compound, symmetry, system, theory, remark, result
alpha-alumina, "R-3c, rhombohedral", "pair made of a Ge atom occupying an Al lattice site and a Zn atom occupying an Al lattice site, in the q = 0 charge state", r2SCAN meta-GGA, "such values missed their lab check, which had only other elements", initial-state Al 2p binding-energy shift from the perfect crystal (mean over 2 atoms 2.8 Å from the defect's centre) -0.03 eV; initial-state Al 2p binding-energy shift from the perfect crystal (mean over 3 atoms 3.0 Å from the defect's centre) -0.02 eV
w-aluminum nitride, -, "pair made of a C atom occupying a N lattice site and a Li atom occupying an Al lattice site, in the q = -1 charge state", r2SCAN meta-GGA, "such values missed their lab check, which had only other elements", initial-state Al 2p binding-energy shift from the perfect crystal (mean over 3 atoms 2.5 Å from the defect's centre) -0.69 eV; initial-state Al 2p binding-energy shift from the perfect crystal (mean over 5 atoms 3.2 Å from the defect's centre) -0.75 eV; initial-state Al 2p binding-energy shift from the perfect crystal (mean over 3 atoms 3.8 Å from the defect's centre) -0.60 eV; initial-state Al 2p binding-energy shift from the perfect crystal (one atom 4.1 Å from the defect's centre) -0.15 eV
zinc-blende aluminum arsenide, "F-43m, cubic", "Se atom occupying an As lattice site, in the q = +1 charge state", r2SCAN meta-GGA, "such values missed their lab check, which had only other elements; one k-point can split like atoms by about 0.3 eV", initial-state Al 2p binding-energy shift from the perfect crystal (mean over 4 atoms 2.6 Å from the defect's centre) 0.74 eV
rhombohedral LaAlO3, R-3c, "N on O's site next to N on O's site, charge 0", r2SCAN meta-GGA, "such values missed their lab check, which had only other elements", "initial-state Al 2p binding-energy shift from the perfect crystal (one atom 1.7 Å from the defect's centre) -0.66 eV; initial-state La 3d binding-energy shift from the perfect crystal (one atom 2.3 Å from the defect's centre, the lower in value of 2 sorts there) -0.98 eV; initial-state La 3d binding-energy shift from the perfect crystal (one atom 2.3 Å from the defect's centre, the higher in value of 2 sorts there) -0.68 eV; initial-state Al 2p binding-energy shift from the perfect crystal (one atom 2.8 Å from the defect's centre) 0.15 eV; initial-state Al 2p binding-energy shift from the perfect crystal (one atom 3.1 Å from the defect's centre) 0.30 eV; initial-state La 3d binding-energy shift from the perfect crystal (one atom 3.4 Å from the defect's centre) 0.07 eV"